{"formula": "La₂SeS₂", "sg": "#62", "xc": "r2SCAN meta-GGA", "computed energy band gap [eV]": 1.1}
{"formula": "TiB₄O₂N₄", "sg": "#143", "xc": "HSE06 hybrid DFT", "computed energy band gap [eV]": 1.9}
{"formula": "Ti₂W₃N₆", "sg": "#182", "xc": "r2SCAN meta-GGA", "computed energy band gap [eV]": 0.0}
{"formula": "wurtzite-derived cadmium germanium nitride", "xc": "HSE06 hybrid DFT", "computed energy band gap [eV]": 2.3}
{"formula": "TlAl₇P₈S₃₂", "sg": "#81", "xc": "HSE06+D3", "computed energy band gap [eV]": 2.9}
{"formula": "gallium selenide (GaSe)", "sg": "#12", "case": "start: r²SCAN", "xc": "GW (G0W0@r2SCAN)", "computed energy band gap [eV]": 2.5, "expt.": "GaSe (ε): band gap = 2.0 eV (298 K, direct)"}
{"formula": "Sc₄C₂SbF₂", "sg": "#194", "xc": "r2SCAN meta-GGA", "computed energy band gap [eV]": 0.0}
{"formula": "cubic perovskite sodium tantalate", "xc": "HSE06 hybrid DFT", "computed energy band gap [eV]": 3.8, "expt.": "NaTaO3 (perovskite, Pnma): band gap = 4.0 eV (powder, solid-state synthesis at 850 °C)"}
{"formula": "Pt₁₈Te₁₇", "sg": "#8", "xc": "r2SCAN+rVV10", "computed energy band gap [eV]": 0.0}
{"formula": "LaRhO3", "sg": "Pnma", "xc": "r2SCAN meta-GGA", "computed energy band gap [eV]": 0.8, "expt.": "band gap = 1.6 eV (perovskite, approximate value)"}
{"formula": "MnGa₃Nb₁₁WO₃₆", "sg": "#1", "xc": "r2SCAN meta-GGA", "computed energy band gap [eV]": 1.7}
{"formula": "AgBe2Au3O8", "sg": "P21/m", "xc": "HSE06 hybrid DFT", "computed energy band gap [eV]": 2.2}
{"formula": "Mg₂ZnO₃", "sg": "#12", "xc": "evGW0", "computed energy band gap [eV]": 6.4}
{"formula": "Cs₇Pt₄AuBr₈Cl₁₆", "sg": "#35", "xc": "HSEsol", "computed energy band gap [eV]": 1.9}
{"formula": "Hg4GeS6", "sg": "Cc", "xc": "DD-r2SCANH with spin-orbit coupling", "computed energy band gap [eV]": 1.2}
{"formula": "lithium dichromate (Li₂Cr₂O₇)", "sg": "#15", "xc": "HSE06 hybrid DFT", "computed energy band gap [eV]": 3.8}